DFT results

- substrate-free Hf$_{0.5}$Zr$_{0.5}$O$_2$ film 8 cation layers thick, cut parallel to the (112) plane of the tetragonal P42/nmc crystal, indexed with a = 3.6 Å, b = 3.6 Å, c = 5.2 Å, alternating Hf/Zr layers, coverage of 3 HCl per 37 Å² surface cell on each side: PBEsol on r²SCAN+rVV10 geometries (remark: not checked against measurements; it may have no barrier to the lower form; only metastable) surface energy γ (mean of both faces, relative to the crystal and free HCl at 0 K) -0.37 J m-2, relative energy (references: bulk monoclinic P21/c and free HCl, 0 K) 0.3 meV per cation
- cubic MgO (100) slab model (rock salt, Fm-3m, 8 cation layers, no substrate), (2×2) surface cell of 35 Å², 4 HF adsorbed per side: LDA on r²SCAN+rVV10 geometries (remark: not checked against measurements) surface energy γ (mean of both faces, relative to the crystal and free HF at 0 K) -1.99 J m-2, relative energy with respect to bulk rocksalt (Fm-3m) and isolated HF molecules at 0 K -272.4 meV per cation
- hexagonal cobalt(30$\bar{3}$2) slab in P6$_3$/mmc, no. 194, unreconstructed stepped surface, (10$\bar{1}$1) terraces with closely spaced top two planes, PBEsol minimum-energy edge termination with 8-fold coordinated Co as its least coordinated atom: LDA on rescaled PBEsol geometries (remark: not checked against measurements) surface energy γ 3.13 J m-2 [measured: Co (Fm-3m): mean surface energy 2.282 J/m² (high temperature, near melting point)]
- a free-standing (010) film of 6 cation layers cut from polar orthorhombic (Pca21) HfO2, polar axis c, with 2 NH3 taken up on each face per 26 Å² cell: r²SCAN+rVV10 (remark: not checked against measurements) surface energy γ (mean of both faces, relative to the crystal and free NH3 at 0 K) 0.51 J m-2, relative energy (references: bulk monoclinic P21/c and free NH$_3$, 0 K) 185.3 meV per cation
- unsupported (101) slab of rutile GeO$_2$ (space group P42/mnm) containing 6 cation layers, 2×1 cell, 1 × (3 O replaced by 2 N) on each face per 46 Å² cell: r²SCAN on r²SCAN+rVV10 geometries (remark: not checked against measurements) surface energy γ (mean of both faces, relative to the crystal and free NH3 and H2O at 0 K) 2.52 J m-2, E$_{rel}$ (ref. bulk P42/mnm rutile + free NH$_3$ + free H$_2$O, T = 0 K) 605.9 meV per cation, ΔE per 3 O → 2 N substitution (vs. bare film, NH$_3$ in, H$_2$O out, negative if favorable) 2.091 eV, magnitude of the vacuum-level step across the film 0.00 eV
- a free-standing (010) film of 10 cation layers cut from β (C2/m) Ga2O3, indexed on a 12.2 × 3.0 × 5.8 Å cell, at -2% biaxial strain, bare: r²SCAN+rVV10 (remark: not checked against measurements) surface energy γ (mean of both faces, relative to the equally strained crystal) 1.78 J m-2, energy relative to the bulk β (C2/m) phase without strain 392.3 meV per cation
- freestanding GaN thin film with (0001) orientation and 6 cation layers derived from the wurtzite structure (P63mc), 2×2, +1 N³⁻ on the positive face and −1 N³⁻ on the negative face, per 35 Å² cell: LDA on r²SCAN+rVV10 geometries (remark: not checked against measurements; unsure, as the film's gap is nearly or fully closed in r2SCAN+rVV10) surface energy γ (mean of both faces) 2.84 J m-2, E$_{rel}$ (ref. bulk WZ, P63mc) 518.7 meV per cation, energy change ΔE on adding charges to the faces of the bare film, per pair (negative if exothermic) -1.685 eV, vacuum level offset ΔE$_{vac}$ (positive polar face minus negative polar face) -1.05 eV
- free-standing 8-cation-layer (10$\bar{1}$0) slab of hexagonal P-3m1 La$_2$O$_3$, indices based on a 3.9 × 3.9 × 6.1 Å unit cell, bare surfaces: PBEsol on r²SCAN+rVV10 geometries (remark: not checked against measurements) surface energy γ (mean of both faces) 1.39 J m-2, ΔE relative to bulk P-3m1 hexagonal phase 258.9 meV per cation, magnitude of the vacuum-level step across the film 0.04 eV
- cubic nickel(557) slab in Fm$\bar{3}$m, no. 225, miscut from (111), without reconstruction: r²SCAN+rVV10 on rescaled PBEsol geometries (remark: not checked against measurements) surface energy γ 2.65 J m-2 [measured: Ni (Fm-3m): mean surface energy 2.28 J/m² (crystal-vapor)]
- 5-cation-layer CeO$_2$(111) slab (fluorite, Fm-3m) in vacuum, relaxed in-plane lattice parameters, as-cut surface areas, clean surfaces: one-shot HSE06 on r²SCAN+rVV10 orbitals and geometries (remark: not checked against measurements) surface energy γ (mean of both faces) 0.69 J m-2, film energy relative to the bulk cubic (fluorite, Fm-3m) phase 219.2 meV per cation
- substrate-free ultrathin film of anatase-type TiO$_2$ (parent space group I41/amd, (110) orientation, 12 cation layers), 25 Å² surface cell, 3 H$_2$O added to each of the top and bottom faces: one-shot HSE06 on r²SCAN+rVV10 orbitals and geometries (remark: the same calculation in r2SCAN+rVV10 missed its lab check) surface energy γ (mean of both faces, relative to the crystal and free H2O at 0 K) -0.54 J m-2, adsorption energy per H$_2$O relative to the bare film (negative if favorable) -0.928 eV
- free-standing (010) slab of antipolar orthorhombic (Pbca) ZrO$_2$ with 6 cation layers, indexed with a = 10.1 Å, b = 5.3 Å, c = 5.1 Å, coverage of 2 HF per 51 Å² on each surface: LDA on r²SCAN+rVV10 geometries (remark: not checked against measurements) surface energy γ (mean of both faces, relative to the crystal and free HF at 0 K) 0.10 J m-2, relative energy (references: bulk monoclinic P21/c and free HF, 0 K) 54.3 meV per cation, energy of the uncleaved crystal above the bulk monoclinic phase (space group P21/c) 26.4 meV per cation